Computed values

[r²SCAN] rhombohedral TlAlSSe [R3m, no. 160], +0.75% (0001) biaxial strain: total energy per atom referenced to zero strain = 0.881 meV/atom, avg. in-plane stress (+ = tension) = 0.908 GPa
[LDA] rhombohedral Ge9Si [R3m, no. 160], +2.4% (0001) biaxial strain: total energy per atom referenced to zero strain = 12.60 meV/atom, avg. in-plane stress (+ = tension) = 3.703 GPa
[SevenNet-0 (machine-learned potential)] orthorhombic Ti2RuIrO8 [Cmm2, no. 35], [010] axis strained uniaxially by -1%: total energy per atom referenced to zero strain = 0.924 meV/atom, σ_uniaxial (tensile > 0) = -2.695 GPa
[GFN1-xTB (tight binding)] wurtzite InAs [P63mc], -2% biaxial strain in the (0001) plane: total energy per atom referenced to zero strain = 6.044 meV/atom, avg. in-plane stress (+ = tension) = -1.732 GPa
[GFN1-xTB (tight binding)] trigonal In2GaAlN4 [P3m1, no. 156], +2.4% strain along [0001], no Poisson relaxation: total energy per atom referenced to zero strain = 4.294 meV/atom, σ_uniaxial (tensile > 0) = 3.784 GPa
[PET-OMAD-S (machine-learned potential)] tetragonal GaAlP2 [P-4m2, no. 115], +2.4% (110) biaxial strain: total energy per atom referenced to zero strain = 8.444 meV/atom, avg. in-plane stress (+ = tension) = 2.714 GPa
[LDA] Mo2SeS3, two-dimensional structure, strained +0.8% along both in-plane axes: total energy per atom referenced to zero strain = 1.650 meV/atom, mean in-plane stress (σ_xx + σ_yy)/2 (negative in compression) = 1.336 N/m
[PET-OMAD-S (machine-learned potential)] SrB6 [Pm-3m], -1.6% uniaxial strain along [110]: total energy per atom referenced to zero strain = 2.104 meV/atom, σ_uniaxial (tensile > 0) = -3.974 GPa
[PET-OMat-S (machine-learned potential)] BaSrP4O12 [P2/m], +2.25% shear strain between [100] and [010]: total energy per atom referenced to zero strain = 2.101 meV/atom, shear component of the stress tensor = 2.594 GPa
[AM05] tetragonal BaSrHf2O6 [P4/mmm, no. 123], [100] axis strained uniaxially by +0.8%: total energy per atom referenced to zero strain = 0.910 meV/atom, σ_uniaxial (tensile > 0) = 2.549 GPa
[GGA-PBEsol] trigonal TiMo3Al2C2 [P3m1, no. 156], +2% strain along [0001], no Poisson relaxation: total energy per atom referenced to zero strain = 5.144 meV/atom, σ_uniaxial (tensile > 0) = 6.405 GPa
[r²SCAN] rock-salt silver chloride, +0.8% (111) biaxial strain: total energy per atom referenced to zero strain = 0.170 meV/atom, avg. in-plane stress (+ = tension) = 0.217 GPa
[r²SCAN] monoclinic In5P3As2 [Cm, no. 8], [001] axis strained uniaxially by -0.5%: total energy per atom referenced to zero strain = 0.220 meV/atom, σ_uniaxial (tensile > 0) = -0.525 GPa
[GGA-PBEsol] InGaP2 [P3m1], +3.6% shear strain between [1-100] and [11-20]: total energy per atom referenced to zero strain = 3.591 meV/atom, shear component of the stress tensor = 1.410 GPa
[LDA] tetragonal NaBiS2 (sodium bismuth sulfide) [I4_1/amd, no. 141], [100] axis strained uniaxially by -1.2%: total energy per atom referenced to zero strain = 1.702 meV/atom, σ_uniaxial (tensile > 0) = -1.979 GPa
[SCAN] BiTeCl (bismuth tellurochloride), two-dimensional structure, uniaxial strain of +1.6% parallel to the shortest primitive vector: total energy per atom referenced to zero strain = 0.796 meV/atom, in-plane uniaxial stress (+ tensile, − compressive) = 0.369 N/m
[PET-OMat-S (machine-learned potential)] orthorhombic Mn2Fe3 [Fmmm, no. 69], [010] axis strained uniaxially by -1.2%: total energy per atom referenced to zero strain = 1.033 meV/atom, σ_uniaxial (tensile > 0) = -2.409 GPa
[MACE-MPA-0 (machine-learned potential)] tetragonal CrTiN2 [P4/mmm, no. 123], [001] axis strained uniaxially by +1.2%: total energy per atom referenced to zero strain = 1.403 meV/atom, σ_uniaxial (tensile > 0) = 4.133 GPa
[PET-OMAD-S+D3(BJ) (machine-learned potential)] rock-salt potassium fluoride, [001] axis strained uniaxially by +1%: total energy per atom referenced to zero strain = 0.413 meV/atom, σ_uniaxial (tensile > 0) = 0.722 GPa
[GGA-PBE] TiRuV4W2O20 [Pm], +2.4% uniaxial strain along [001]: total energy per atom referenced to zero strain = 2.697 meV/atom, σ_uniaxial (tensile > 0) = 2.333 GPa
[PET-OMat-S (machine-learned potential)] tetragonal Hf4NbN5 [I4/mmm, no. 139], +2.4% (100) biaxial strain: total energy per atom referenced to zero strain = 18.12 meV/atom, avg. in-plane stress (+ = tension) = 10.32 GPa
[Buckingham (force field)] anatase TiO2 [I41/amd], +0.5% uniaxial strain along [110]: total energy per atom referenced to zero strain = 0.136 meV/atom, σ_uniaxial (tensile > 0) = 0.786 GPa
[r2SCAN+D3(BJ)] orthorhombic H2TeO4 (metatelluric acid) [P2_12_12_1, no. 19], -0.75% (001) biaxial strain: total energy per atom referenced to zero strain = 0.400 meV/atom, avg. in-plane stress (+ = tension) = -0.418 GPa
[PET-OMat-S (machine-learned potential)] TaSe2 (tantalum diselenide), two-dimensional structure, strained -2% along both in-plane axes: total energy per atom referenced to zero strain = 11.30 meV/atom, mean in-plane stress (σ_xx + σ_yy)/2 (negative in compression) = -2.550 N/m